First-principles data

## wurtzite cadmium sulphide (space group P6_3mc, No. 186), boron substitutional on cadmium, with the pure elements as reservoirs
r²SCAN+rVV10 with HSE06 band edges results
remark: not checked against measurements
formation energy with Fermi level in mid gap: 1.61 eV
most stable charge with Fermi level in mid gap: 1 e

## gaseous BCl3(NH3), name: amminetrichloroboron
binary-encounter-Bethe (BEB) theory on Hartree-Fock orbitals with an ωB97M-V threshold results
remark: not checked against measurements
peak total electron-impact ionization cross section: 14.1 Å²
electron energy at the peak of the ionization cross section: 72 eV

## OH-covered wurtzite CoO(0001) (5.7 bridging OH/nm²) as a model for the native oxide on Co, reaction Ru(tmm)(CO)3 → C7H5O3Ru* + H* (by C-H scission, and then H2O leaves to the gas, taking the surface's OH with it; Ru(tmm)(CO)3 = tricarbonyl(trimethylenemethane)ruthenium), 1.40 nm² cell
HSE06-D3(BJ)//r²SCAN+rVV10 results
remark: not checked against measurements
reaction energy (from the separated reactants to the adsorbed products, with the surface annealed): -0.21 eV
reaction energy (from the separated reactants to the separated products, with the surface annealed): 1.16 eV
desorption energy of the gaseous product: 1.38 eV

## ferroelectric orthorhombic hafnia, boron at an interstitial site, in the lowest form on its migration path
r2SCAN meta-GGA results
remark: a rival form or path lies close; not checked against measurements
lowest principal value of the elastic dipole (positive if it expands the crystal) (charge -1, Fermi level at the valence band top): -1.5 eV
middle principal value of the elastic dipole (positive if it expands the crystal) (charge -1, Fermi level at the valence band top): 10.6 eV
highest principal value of the elastic dipole (positive if it expands the crystal) (charge -1, Fermi level at the valence band top): 19.9 eV